DFT results

an S vacancy with added 2 F near the interface of amorphous Al2O3 on monolayer MoS2, 1.5 Å into the monolayer MoS2 from interface 1 / HSE06+D3(BJ) (remark: one site in one model; includes a wider rearrangement of the stack; its depth differs with its charge; not checked against measurements) / binding energy (positive if bound) relative to 2 separate atoms of interstitial F 1.8 Å into the amorphous Al2O3 (Fermi level at the VBM of monolayer MoS2) 2.37 eV / binding energy (positive if bound) relative to 2 separate atoms of interstitial F 1.8 Å into the amorphous Al2O3 (Fermi level at mid-gap of monolayer MoS2) 1.28 eV